First-principles data

Task: estimate the GAM result for Ta3Pb (P4/mmm).
Answer: E_form 0.32 eV atom⁻¹

Task: estimate the HSEsol result for Sc2ZnGa (Fm-3m).
Answer: theoretical band gap 0.00 eV

Q: What does HSE give for the W-Hg compound W3Hg (Pm-3n) (on the lattice of Ta3Hg)?
A: The lowest optical phonon frequency at Γ (imaginary shown as negative) is 14.64 cm-1.

Q: What does GGA-PBEsol give for rubidium lithium magnesium oxide (RbLiMg3O4) (Cm) (on the lattice of RbLiCd3O4)?
A: The lowest optical phonon frequency at Γ (imaginary shown as negative) is 57.61 cm-1.

Q: What does vdW-DF3-opt1 give for the La-Pt-Au compound LaPt2Au (P4/mmm)?
A: The cell volume per atom is 19.2 Å^3/atom.

Q: What does GGA-PBEsol give for calcium lead chloride (CaPbCl4) (P4/mmm)?
A: The lowest optical phonon frequency at Γ (imaginary shown as negative) is 52.22 cm-1, the average electronic part of the relative permittivity is 4.023, the orientationally averaged refractive index in the long-wavelength limit is 2.006 and the birefringence n∥ − n⊥ relative to the optic axis is -0.005.

Task: estimate the rVV10 result for hafnium selenide (HfSe2) (P63mc).
Answer: theoretical band gap 0.55 eV
Experimentally, HfSe2 (P-3m1) has a band gap of 1.13 eV.

Q: What does HSE give for palladium platinum antimonide (PdPt2Sb2) (R-3m) (+2% uniaxial strain along [1-100], other dimensions held)?
A: The theoretical band gap is 0.00 eV.